Simulation summary

Within r2SCAN ΔSCF on r2SCAN+rVV10 geometries, a surface Hf atom (bonded to 5 O, and to C of the adsorbate; 1.6 Å below the adsorbate-free surface's top heavy atom) beside intact adsorbed C2H2 on monoclinic HfO2(-111) hydroxylated to 2.3 bridged and 2.3 terminal OH groups/nm² (adsorbate coverage of 0.76 per nm²) (remark: its lab check passed, but had no case like this; a bond of the surface opens; less sure for a transition metal in a compound) is found to have a Hf 4f7/2 CLS relative to the substrate component of -0.23 eV, an initial-state term of ΔEB(Hf 4f7/2) relative to the substrate line of -0.38 eV and a final-state term of ΔEB(Hf 4f7/2) relative to the substrate peak of 0.15 eV.